Calculations on 2H-WSe2 (strained +1.5% in shear between [11-20] and [0001]) with GFN1-xTB (tight binding) (remark: doubtful: it relaxed to a cell whose proportions differ from the given one's by over 8%) yield an energy relative to the unstrained cell of 0.225 meV/atom and a shear stress of 0.249 GPa.

With PBEsol, we obtain for α-quartz GeO2 in P3_121, #152 (strained +2.25% in shear between [1-100] and [11-20]) an energy relative to the unstrained cell of 0.367 meV/atom and a shear stress of 0.384 GPa.

With SCAN, we obtain for MgPbSn2Te4 in P2/m (+4.5% biaxial strain in the (001) plane, other dimensions held) an energy relative to the unstrained cell of 35.41 meV/atom and a mean in-plane stress, positive in tension of 3.691 GPa.

Calculations on rhombohedral ordered Sc0.5In0.5N in R-3m, #166 ((0001)-plane biaxial strain: +2.4%) with PET-OMAD-S (machine-learned potential) yield an energy relative to the unstrained cell of 16.94 meV/atom and a mean in-plane stress, positive in tension of 9.398 GPa.

With LDA, we obtain for 1T-VSe2 in P-3m1, #164 (uniaxial ε_[0001] = +2%, ε_⊥ = 0) (remark: doubtful) an energy relative to the unstrained cell of 0.587 meV/atom and a uniaxial stress, positive in tension of 0.807 GPa.

Calculations on In4Al3As2Sb5 in R3m (+3% uniaxial strain along [0001], other dimensions held) with MACE-MPA-0 (machine-learned potential) yield an energy relative to the unstrained cell of 7.203 meV/atom and a uniaxial stress, positive in tension of 2.366 GPa.

With r²SCAN, we obtain for monoclinic Tl3In2Cl2Br3 in Cm, #8 ((001)-plane biaxial strain: +1.2%) an energy relative to the unstrained cell of 0.585 meV/atom and a mean in-plane stress, positive in tension of 0.225 GPa.

Calculations on BaPbI in R-3m (+3% uniaxial strain along [11-20], other dimensions held) with rev-vdW-DF2 yield an energy relative to the unstrained cell of 3.912 meV/atom and a uniaxial stress, positive in tension of 0.892 GPa.

With r2SCAN+rVV10, we obtain for monoclinic Co2SbAsS2 in P2_1, #4 (+2% strain applied along the [001] axis) an energy relative to the unstrained cell of 5.504 meV/atom and a uniaxial stress, positive in tension of 5.641 GPa.

Calculations on CaCl2-type PtO2 (-3% strain applied along the [001] axis) with PBEsol yield an energy relative to the unstrained cell of 11.02 meV/atom and a uniaxial stress, positive in tension of -10.52 GPa.

With optPBE-vdW, we obtain for rhombohedral ordered Sn0.125Si0.875 in R3, #146 ((0001)-plane biaxial strain: +1.5%) an energy relative to the unstrained cell of 3.854 meV/atom and a mean in-plane stress, positive in tension of 2.018 GPa.

Calculations on BaSr2CaTe4 in P2/m (+1% biaxial strain in the (100) plane, other dimensions held) with PBEsol yield an energy relative to the unstrained cell of 1.797 meV/atom and a mean in-plane stress, positive in tension of 0.776 GPa.

With MACE-MPA-0 (machine-learned potential), we obtain for rhombohedral CaB2SiO6 in R-3, #148 ((11-20)-plane biaxial strain: +2%) an energy relative to the unstrained cell of 6.718 meV/atom and a mean in-plane stress, positive in tension of 5.381 GPa.

With CHGNet 0.3.0 (machine-learned potential), we obtain for trigonal GaAl2P2As in P3m1, #156 ((0001)-plane biaxial strain: +2.25%) an energy relative to the unstrained cell of 5.004 meV/atom and a mean in-plane stress, positive in tension of 1.663 GPa.

With PET-OMAD-S+D3(BJ) (machine-learned potential), we obtain for tetragonal Ag4TiTe4 in I-42m, #121 ((110)-plane biaxial strain: -4.5%) an energy relative to the unstrained cell of 27.44 meV/atom and a mean in-plane stress, positive in tension of -3.887 GPa.

With r2SCAN+D3(BJ), we obtain for orthorhombic SiS in Cmc2_1, #36 ((010)-plane biaxial strain: +1%) an energy relative to the unstrained cell of 1.800 meV/atom and a mean in-plane stress, positive in tension of 1.308 GPa.

Calculations on tetragonal Na2Bi2O2SSe in P4mm, #99 (+1.5% strain applied along the [001] axis) with LDA yield an energy relative to the unstrained cell of 0.930 meV/atom and a uniaxial stress, positive in tension of 1.075 GPa.

Calculations on tetragonal B2AsN in P-4m2, #115 ((001)-plane biaxial strain: +0.5%) with PBEsol yield an energy relative to the unstrained cell of 0.506 meV/atom and a mean in-plane stress, positive in tension of 2.179 GPa.

With PET-OMat-S (machine-learned potential), we obtain for rhombohedral Ge4C in R3m, #160 ((0001)-plane biaxial strain: +1%) an energy relative to the unstrained cell of 1.788 meV/atom and a mean in-plane stress, positive in tension of 1.484 GPa.

With r²SCAN, we obtain for Ruddlesden-Popper Sr2TiO4 in I4/mmm, #139 (strained +1.5% in shear between [100] and [001]) an energy relative to the unstrained cell of 0.696 meV/atom and a shear stress of 1.092 GPa.

With LDA, we obtain for tetragonal ordered CuIn0.5Ga0.5S2 in I-4, #82 (+0.75% strain applied along the [110] axis) an energy relative to the unstrained cell of 0.308 meV/atom and a uniaxial stress, positive in tension of 0.692 GPa.

With BLYP, we obtain for tetragonal Cs2SrF4 in I4/mmm, #139 ((001)-plane biaxial strain: -0.5%) an energy relative to the unstrained cell of 0.243 meV/atom and a mean in-plane stress, positive in tension of -0.288 GPa.

With rVV10, we obtain for Sb2Se2Te in R-3m (+1.5% shear strain between [11-20] and [0001]) an energy relative to the unstrained cell of 0.585 meV/atom and a shear stress of 0.414 GPa.

With PET-MAD-S 1.6 (machine-learned potential), we obtain for monoclinic ordered Cd0.4Zn0.6O in Cm, #8 (+1.2% strain applied along the [100] axis) an energy relative to the unstrained cell of 0.780 meV/atom and a uniaxial stress, positive in tension of 1.491 GPa.

Calculations on rutile SnO2 in P42/mnm (+0.75% biaxial strain in the (100) plane) with rigid-ion Morse (force field) yield an energy relative to the unstrained cell of 1.347 meV/atom and a mean in-plane stress, positive in tension of 2.392 GPa.

Calculations on tetragonal Al3AsSb2 in I-4m2, #119 (+1.5% strain applied along the [001] axis) with r2SCAN+rVV10 yield an energy relative to the unstrained cell of 1.226 meV/atom and a uniaxial stress, positive in tension of 0.988 GPa.

Calculations on orthorhombic InPO4 in Cmmm, #65 (strained +3.6% in shear between [010] and [100]) with SevenNet-l3i5 (machine-learned potential) yield an energy relative to the unstrained cell of 1.863 meV/atom and a shear stress of 1.627 GPa.

With rigid-ion Morse (force field), we obtain for Sr2CaO3 in P-3m1 (+0.5% biaxial strain in the (0001) plane) an energy relative to the unstrained cell of 0.340 meV/atom and a mean in-plane stress, positive in tension of 0.668 GPa.

With rigid-ion Morse (force field), we obtain for Mg3Zn2O5 in R-3m (+1.6% biaxial strain in the (0001) plane) an energy relative to the unstrained cell of 5.205 meV/atom and a mean in-plane stress, positive in tension of 5.438 GPa.

Calculations on orthorhombic Na2GeBr2Cl2 in Cmmm, #65 (+3% strain applied along the [010] axis) with AM05 yield an energy relative to the unstrained cell of 1.713 meV/atom and a uniaxial stress, positive in tension of 0.721 GPa.

With r2SCAN+SOC, we obtain for palmierite-type Ba3V2O8 ((0001)-plane biaxial strain: -1.5%) an energy relative to the unstrained cell of 2.966 meV/atom and a mean in-plane stress, positive in tension of -2.042 GPa.

Calculations on B3 AlP ((111)-plane biaxial strain: -3%) with optPBE-vdW yield an energy relative to the unstrained cell of 23.23 meV/atom and a mean in-plane stress, positive in tension of -6.099 GPa.